DFT results

Q: What does DFT-HSE06 give for an added Mg atom (bonded to 5 O at 1.98 to 2.45 Å; 4.0 Å into the amorphous InGaZnO4 from the interface) at Mg on Ga's site with added H (charge 0; 4.3 Å into the amorphous InGaZnO4 from the interface) in a stack of a-SiO2-coated a-InGaZnO4 (model structure 2) (remark: one small model of the interface)?
A: The q_IAO(Mg) in the ground state is 1.64 e.